First-principles data

gas-phase reaction Ag(iPr-amd) + H2O → Ag(OH) + HiPr-amd, iPr-amd: N,N'-diisopropylacetamidinato by transition-state theory on CCSD(T)//PBE0-D3(BJ) (remark: not checked against measurements; the saddle lies below the separated products; the reactants first form a complex; the barrier from the reactants' complex may be much higher) => log10 of the rate per molecule in s⁻¹ under 100 Pa of the co-reactant (200 °C) 0.7, log10 of the rate per molecule in s⁻¹ under 100 Pa of the co-reactant (300 °C) 2.0, log10 of the rate per molecule in s⁻¹ under 100 Pa of the co-reactant (400 °C) 2.9
the gas-phase reaction ZrF4 + H2S → ZrF3(SH) + HF by transition-state theory on CCSD(T)//PBE0-D3(BJ) (remark: not checked against measurements; the saddle lies below the separated products; the barrier from the reactants' complex may be much higher) => log10 of the rate per molecule in s⁻¹ under 100 Pa of the co-reactant (200 °C) -3.1, log10 of the rate per molecule in s⁻¹ under 100 Pa of the co-reactant (300 °C) -2.0, log10 of the rate per molecule in s⁻¹ under 100 Pa of the co-reactant (400 °C) -1.2
the gas-phase reaction AlH3(NEtMe2) + NH3 → AlH2(NH2)(NEtMe2) + H2 by transition-state theory on ωB97M-V//PBE0-D3(BJ) (remark: not checked against measurements; the barrier from the reactants' complex may be much higher) => log10 of the rate per molecule in s⁻¹ under 100 Pa of the co-reactant (200 °C) -6.1, log10 of the rate per molecule in s⁻¹ under 100 Pa of the co-reactant (300 °C) -4.6, log10 of the rate per molecule in s⁻¹ under 100 Pa of the co-reactant (400 °C) -3.5
gas-phase reaction MoOCl4 + NH3 → MoOCl3(NH2) + HCl by transition-state theory on ωB97M-V (remark: not checked against measurements; the barrier from the reactants' complex may be much higher) => log10 of the rate per molecule in s⁻¹ under 100 Pa of the co-reactant (200 °C) -4.9, log10 of the rate per molecule in s⁻¹ under 100 Pa of the co-reactant (300 °C) -3.6, log10 of the rate per molecule in s⁻¹ under 100 Pa of the co-reactant (400 °C) -2.7
gas-phase reaction SnI4 + HF → SnFI3 + HI by transition-state theory on ωB97M(2)//PBE0-D3(BJ) (remark: not checked against measurements; the barrier from the reactants' complex may be much higher) => log10 of the rate per molecule in s⁻¹ under 100 Pa of the co-reactant (200 °C) -7.0, log10 of the rate per molecule in s⁻¹ under 100 Pa of the co-reactant (300 °C) -5.2, log10 of the rate per molecule in s⁻¹ under 100 Pa of the co-reactant (400 °C) -3.9
gas-phase reaction In(acac)3 + NH3 → In(NH2)(acac)2 + Hacac, acac: acetylacetonato by transition-state theory on ωB97M-V (remark: not checked against measurements; the saddle lies below the separated products; the barrier from the reactants' complex may be much higher) => log10 of the rate per molecule in s⁻¹ under 100 Pa of the co-reactant (200 °C) -6.7, log10 of the rate per molecule in s⁻¹ under 100 Pa of the co-reactant (300 °C) -5.1, log10 of the rate per molecule in s⁻¹ under 100 Pa of the co-reactant (400 °C) -4.0
gas-phase reaction Mo(Me-amd)3 + H2 → MoH(Me-amd)2 + HMe-amd, Me-amd: N,N'-dimethylacetamidinato by transition-state theory on ωB97M(2)//PBE0-D3(BJ) (remark: not checked against measurements; oxidative addition wasn't searched) => log10 of the rate per molecule in s⁻¹ under 100 Pa of the co-reactant (200 °C) -14.4, log10 of the rate per molecule in s⁻¹ under 100 Pa of the co-reactant (300 °C) -11.3, log10 of the rate per molecule in s⁻¹ under 100 Pa of the co-reactant (400 °C) -9.2
gas-phase reaction InEt2(hmds) + NH3 → InEt(NH2)(hmds) + C2H6, hmds: bis(trimethylsilyl)amido by transition-state theory on PBE0-D3(BJ) (remark: not checked against measurements; the barrier from the reactants' complex may be much higher) => log10 of the rate per molecule in s⁻¹ under 100 Pa of the co-reactant (200 °C) -6.6, log10 of the rate per molecule in s⁻¹ under 100 Pa of the co-reactant (300 °C) -5.0, log10 of the rate per molecule in s⁻¹ under 100 Pa of the co-reactant (400 °C) -3.9
gas-phase reaction Zn(OtBu)2 + H2S → Zn(OtBu)(SH) + tBuOH by transition-state theory on ωB97M(2)//PBE0-D3(BJ) (remark: not checked against measurements; the reactants first form a complex; the barrier from the reactants' complex may be much higher) => log10 of the rate per molecule in s⁻¹ under 100 Pa of the co-reactant (200 °C) 3.1, log10 of the rate per molecule in s⁻¹ under 100 Pa of the co-reactant (300 °C) 2.9, log10 of the rate per molecule in s⁻¹ under 100 Pa of the co-reactant (400 °C) 2.8
the gas-phase reaction Rh(acac)3 + H2 → RhH(acac)2 + Hacac, acac: acetylacetonato by transition-state theory on ωB97M-V//PBE0-D3(BJ) (remark: not checked against measurements; oxidative addition wasn't searched) => log10 of the rate per molecule in s⁻¹ under 100 Pa of the co-reactant (200 °C) -12.1, log10 of the rate per molecule in s⁻¹ under 100 Pa of the co-reactant (300 °C) -9.0, log10 of the rate per molecule in s⁻¹ under 100 Pa of the co-reactant (400 °C) -6.8
the gas-phase reaction ZrI4 + HF → ZrFI3 + HI by transition-state theory on ωB97M-V//PBE0-D3(BJ) (remark: not checked against measurements; the barrier from the reactants' complex may be much higher) => log10 of the rate per molecule in s⁻¹ under 100 Pa of the co-reactant (200 °C) 2.9, log10 of the rate per molecule in s⁻¹ under 100 Pa of the co-reactant (300 °C) 3.0, log10 of the rate per molecule in s⁻¹ under 100 Pa of the co-reactant (400 °C) 3.1
gas-phase reaction V(NMe2)4 + HF → VF(NMe2)3 + HNMe2 by transition-state theory on r2SCAN-D4//PBE0-D3(BJ) (remark: not checked against measurements; the reactants first form a complex; the barrier from the reactants' complex may be much higher) => log10 of the rate per molecule in s⁻¹ under 100 Pa of the co-reactant (300 °C) 6.5, log10 of the rate per molecule in s⁻¹ under 100 Pa of the co-reactant (400 °C) 5.9